Calculated properties

* zinc-blende GaAs [F-43m], As on Ga's site next to N on As's site, charge 0, atom: Ga with 1 N at 1.93 Å and 3 As at 2.46 to 2.53 Å, 1.9 Å from the defect: HSE06 ΔSCF on r2SCAN geometries (remark: such values missed their lab check, which had only other elements; one k-point can split like atoms by about 0.3 eV) core-level Ga 2p binding-energy shift (relative to the perfect crystal) -0.11 eV
* L12 ZrRh3 [Pm-3m], (001) top surface, current in that plane and perpendicular to [100], single crystal with fully diffuse surfaces: r2SCAN + a Boltzmann size-effect model (remark: not checked against measurements; its bulk resistivity comes from a calculation that missed its lab check) thin-film resistivity at 295 K (5 nm thick) 17.7 μΩ cm, thin-film resistivity at 295 K (10 nm thick) 14.9 μΩ cm, thin-film resistivity at 295 K (20 nm thick) 13.3 μΩ cm
* polar orthorhombic (Pca21) Hf0.5Zr0.5O2 with Cd on 3.12% of the cation sites and compensating vacancies on 1.56% of the O sites, stress-free, one quasi-random Zr16Hf15CdO63 cell, uniform polarization reversal through the tetragonal structure: r2SCAN+rVV10 volume per cation site (at the transition state) 33.64 Å³, calculated band gap (at the transition state) 4.01 eV
* monoclinic (P21/c) HfO2 with Gd on 3.12% of the cation sites and Nb on 3.12% of the cation sites, stress-free, one quasi-random Hf30GdNbO64 cell: HSE06 on r2SCAN+rVV10 geometries (remark: not checked against measurements; 4f levels left out) highest filled level relative to the polar Pca21 phase's (aligned at the anions) 0.02 eV, lowest empty level relative to the polar Pca21 phase's (aligned at the anions) -0.07 eV
* wz-AlN with a cation-site In concentration of 16.7%, (0001) film at -2% biaxial strain, one quasi-random Al40In8N48 cell, single domain: DFT-r2SCAN (remark: not checked against measurements) piezoelectric constant e33 1.01 C/m², piezoelectric constant e31 -0.70 C/m², piezoelectric constant e15 -0.47 C/m², piezoelectric constant e31,f of a clamped film -0.96 C/m²
* the aqueous conversion of C3H4O4 (singlet, protonated at carboxyl O ×2) to C3H4O4 (singlet, closed by a hydrogen bond from an acidic OH to another of its oxygens, protonated at carboxyl O ×2), ligand, in any protonation state: malonate: LC-ωPBE-D3(BJ)/SMD//B3LYP-D4 with no outer waters (remark: not checked against measurements) standard Gibbs energy change at 25 °C -5.3 kJ/mol
* SiF(ads) on TiSi2(111) (C54 phase, Si termination) with a precoverage of 8.8 Si/nm², 1.36 nm² cell: r2SCAN+rVV10//rev-vdW-DF2 (remark: the same calculation in rev-vdW-DF2 missed its lab check on clean surfaces) formation energy (against HF(g), SiH4(g) and H2(g)) -0.88 eV
* the reaction Ti(CH3CH(CH3)OH)(CH3CH(CH3)O)(NH2)* → Ti(CH3CH(CH3)O)(NH2)* + CH3CH(CH3)OH* on N/Ti-terminated TiN(100): optB88-vdW//rev-vdW-DF2 (remark: this method puts whole depositions too far uphill) reaction energy (each species adsorbed separately) 0.07 eV
* the gas-phase dissociative ionization e⁻ + HMe-amd → CH3NHC(CH3)NCH2⁺ + H + 2 e⁻, parent molecule: N,N'-dimethylacetamidine: PBE0-D3(BJ)//ωB97X-D3(BJ) thermochemical threshold energy at 0 K 9.22 eV
* water-induced Sn–O bond scission in aqueous Sn(OH)2F-OSn(OH)3 (a molecular model of SnO2), 3 further explicit waters, in pure water, hydrolysis: ωB97M-V/C-PCM//B3LYP-D4 (remark: this method missed its lab check; the metal has fewer neighbors than in many solids, so may react far more easily than its film; the metal may hold too few waters; ωB97M-V's barriers on metals are below measured ones; forms with a further bridge, which can be much lower, were left out) Gibbs energy barrier at 25 °C (largest rise from the reactants or any minimum reached first) 38.8 kJ/mol, log10 of the Eyring rate per bond in s⁻¹ (25 °C, in pure water) 6.0
* GaN(0001)-2x2 (N adatoms, otherwise H-covered), reaction NH2* + H* → NH3(g) (recombinative desorption) at an adatom and the nearest rest atom (N-H and Ga-NH2), 1.05 nm² cell: r2SCAN+rVV10 H-N distance at the transition state (a bond that the reaction forms) 1.27 Å, N-H distance at the transition state (a bond that the reaction breaks) 1.44 Å, Ga-N distance at the transition state (a bond that the reaction breaks) 2.06 Å, lower bound on the transition state's imaginary frequency 1250 cm-1
* methylated a-SiO2 (SiOCH model) with 2.8 Si-CH3 and 1.4 OH per nm², Si3H8 adsorbed, 1.45 nm² cell, gas at 10 Pa: transition-state theory on HSE06-D3(BJ)//r2SCAN+rVV10 (remark: not checked against measurements; one patch of a glass that a learned potential made; the slab may have a lower form) log10 of the equilibrium fractional coverage by the intact molecule, ignoring reactions (250 °C) -6.9
* elementary step NH2N* + * → NH2* + N* on Cu(111): optB88-vdW//rev-vdW-DF2 (remark: the same calculation in rev-vdW-DF2 missed its lab check) activation barrier from the adsorbed reactant 1.23 eV
* In-Ga-Zn oxide (amorphous, 1:1:2 metal atomic ratio), Zn atom (bonded to 3 O; 3.24 Å from the defect) at an O vacancy holding one H (charge -1; as H on metal; the missing O was bonded to 2 Ga and 1 Zn; nearest metals Ga at 1.6 Å, Zn at 2.0 Å, In at 3.0 Å, Zn at 3.2 Å and Zn at 3.4 Å): LAK on r2SCAN geometries (remark: such values missed their lab check; a learned potential made the glass; it may ionize in a larger cell; metals trap two of the electrons, and in HSE06 such forms are almost never as stable as charge +1; includes a lasting rearrangement of the glass; the sign means little, as η is near 1) quadrupole coupling C_Q of ⁶⁷Zn 47.7 MHz
* Ni5Al3 [Cmmm], point defect Vac(Ni), with the a axis shorter than b: DFT-r2SCAN (remark: this method missed its lab check on diffusion in compounds) effective formation energy (stoichiometric crystal at 300 °C) 1.07 eV
* amorphous Ga-Zn oxide (Ga:Zn = 1:1), O atom (bonded to 3 Ga; 2.74 Å from the defect) at interstitial H (charge -1; as H on metal; nearest metals Zn at 1.6 Å, Ga at 2.2 Å, Ga at 2.4 Å, Ga at 2.9 Å and Ga at 3.0 Å): DFT-r2SCAN (remark: not checked against measurements; a learned potential made the glass; usually not the lowest form at this charge; without the cell's charged background, about 0.2 eV higher per unit of positive charge; with the core hole its sign may differ) initial-state O 1s binding-energy shift (relative to its element's mean in the defect-free film) 0.58 eV, initial-state O 1s binding-energy shift (relative to the same atom without the defect) -0.08 eV
* iridium [Fm-3m], in hydrostatic tension: DFT-r2SCAN hydrostatic tensile stress (at 0.8% mean linear strain) 8.51 GPa, hydrostatic tensile stress (at 2% mean linear strain) 19.3 GPa, hydrostatic tensile stress (at 4% mean linear strain) 32.9 GPa, hydrostatic tensile stress (at 6% mean linear strain) 42.1 GPa
* NiAs-type lanthanum monoiodide, r2SCAN structure: r2SCAN + SOC + Boltzmann transport with a constant mean free path (remark: not checked against measurements; the structure isn't fully relaxed; without dispersion, so weakly bound layers or chains may lie too far apart) transverse orbital magnetoresistance Δρ/ρ (averaged over three axes, with field times mean free path at 100 T nm) 4.0 %, transverse orbital magnetoresistance Δρ/ρ (averaged over three axes, with field times mean free path at 1000 T nm) 150 %, longitudinal orbital magnetoresistance Δρ/ρ (averaged over three axes, with field times mean free path at 100 T nm) 1.1 %, longitudinal orbital magnetoresistance Δρ/ρ (averaged over three axes, with field times mean free path at 1000 T nm) 17 %
* amorphous InGaZnO4 (a-InGaZnO4), Zn atom (bonded to 5 O; to 4 O without the defect; 2.40 Å from the defect) at interstitial H (charge -1; as a hydroxyl; nearest metals Zn at 2.4 Å, Zn at 2.5 Å, In at 2.6 Å, Zn at 3.0 Å and Ga at 3.4 Å): DFT-r2SCAN (remark: not checked against measurements; a learned potential made the glass; metals trap two of the electrons, and in HSE06 such forms are almost never as stable as charge +1; without the cell's charged background, about 0.2 eV higher per unit of positive charge; with the core hole its sign may differ) initial-state Zn 1s binding-energy shift (relative to its element's mean in the defect-free film) -0.23 eV, initial-state Zn 1s binding-energy shift (relative to the same atom without the defect) -0.62 eV
* otherwise clean 1 ML Ge/Si(001)-(2×1), reaction SiH2CH3* → SiH(CH3)* + H* (decomposition of an adsorbed fragment; the group's H moves to a surface Ge atom that is three or more bonds from its site, and its Si atom bonds to a surface Ge atom that is two bonds from its site) at the two atoms of one dimer (Ge-SiH2CH3 and Ge-H), 2.36 nm² cell: r2SCAN+rVV10 (remark: not checked against measurements) reaction energy (to the product, at the best site found) -0.30 eV
* CHCHCHCHC* → CHCHCHC* + CH* on Rh(111): harmonic transition-state theory on rev-vdW-DF2 (remark: this method missed its lab check on barriers) log10 of the forward rate constant in s⁻¹ (200 °C) 1.6, log10 of the forward rate constant in s⁻¹ (300 °C) 3.7, log10 of the forward rate constant in s⁻¹ (400 °C) 5.1, log10 of the backward rate constant in s⁻¹ (300 °C, per site at unit coverages) 3.1
* Nb + Cd system (two neutral atoms in free space), lowest electronic state found: scalar-relativistic r2SCAN energy of the next electron configuration found above the lowest (0.8 Å apart) 0.02 eV, energy of the next electron configuration found above the lowest (0.9 Å apart) 0.05 eV, energy of the next electron configuration found above the lowest (1 Å apart) 0.22 eV, energy of the next electron configuration found above the lowest (1.1 Å apart) 0.22 eV, energy of the next electron configuration found above the lowest (1.2 Å apart) 0.04 eV, energy of the next electron configuration found above the lowest (1.3 Å apart) 0.31 eV
* gas-phase reaction RuHF2⁻ → RuHF + F⁻: ωB97M-V//ωB97X-D3(BJ) (remark: not checked against measurements; a ground state's spin is unsure) dissociation energy at 0 K 3.49 eV
* CH3CH2CH2CH2* on Si-terminated NbSi2(10-12): optB88-vdW//rev-vdW-DF2 (remark: the same calculation in rev-vdW-DF2 missed its lab check) formation energy (against CH4(g) and H2(g)) 1.65 eV
* the aqueous cleavage of the Si-Si bond of SiH2(SiH3)-SiH3 (a cluster model of silicon) by NH2O⁻, 3 further explicit waters, etchant at 1 mol/L, associative path: DLPNO-CCSD(T)/CBS//B3LYP-D4 plus ωB97M-V/SMD solvation (remark: this method missed its lab check; the change with temperature is unreliable) log10 of the Eyring rate per bond in s⁻¹ (80 °C, 1 mol/L of etchant) 0.7
* β-Si3N4(0001) with NH2 and NH coverages of 6.0 and 6.0 nm⁻², band of the antisymmetric N-H stretch of weakly hydrogen-bonded NH2 bonded to Si (4 modes per cell) at the reacting site before the step N-MoF5* + N2H4 → N-MoF4(NHNH2)* + HF (earlier: MoF6 binds at N-H and loses F as HF; one surface proton had also moved), 1.5 nm² cell: DFT-PBEsol mean length of the stretching bonds 1.021 Å
* gaseous V(NH2)2⁺, triplet, cation of: diamidovanadium: ωB97X-D3(BJ) zero-point energy 1.360 eV, lowest harmonic wavenumber 128 cm-1, highest harmonic wavenumber 3607 cm-1
* the reaction SiCl2* → SiCl* + Cl* on Si-terminated CoSi2(111): harmonic transition-state theory on optB88-vdW//rev-vdW-DF2 (remark: the same calculation in rev-vdW-DF2 missed its lab check on barriers) log10 of the forward rate constant in s⁻¹ (200 °C) 5.2, log10 of the forward rate constant in s⁻¹ (300 °C) 6.5, log10 of the forward rate constant in s⁻¹ (400 °C) 7.5, log10 of the backward rate constant in s⁻¹ (300 °C, per site at unit coverages) 8.5, log10 of the reaction probability per collision from the gas (300 °C) 0.0
* the gas-phase silylation MoO2Cl2 + Si2Cl6 → MoO2(SiCl3)Cl + SiCl4: CCSD(T)//ωB97X-D3(BJ) (remark: not checked against measurements; a species has a lower, rearranged form) reaction enthalpy at 298 K 23.8 kJ/mol
* gas-phase reaction Ti(C5Me5)(OiPr)3 → Ti(C5Me5)(OH)(OiPr)2 + propene: transition-state theory on r2SCAN-D4//PBE0-D3(BJ) (remark: not checked against measurements) log10 of the high-pressure rate constant in s⁻¹ (200 °C) -12.2, log10 of the high-pressure rate constant in s⁻¹ (300 °C) -7.7, log10 of the high-pressure rate constant in s⁻¹ (400 °C) -4.5
* single iridium atom supported on bare m-HfO2(-111), unreacted with the surface: rev-vdW-DF2 (remark: the same calculation in r2SCAN+rVV10 missed its lab check; rests on an intact structure that is metastable against reacting with the surface) binding energy against the free atom (positive if bound) 3.07 eV
* corundum-type gallium oxide, point defect F(i): r2SCAN with HSE06 band edges (remark: a lower state may be missing; the host's gap may be too narrow; the carriers probably lie mostly on the host's atoms) transition level above valence band (+1/-1) 2.35 eV, transition level below conduction band (+1/-1) 2.28 eV